Calculated properties

* GaZn2CuTe4 (I-42m, No. 121): DFT-PBEsol (remark: without LO-TO splitting) highest phonon wavenumber at q = 0 (without LO–TO splitting) 200 1/cm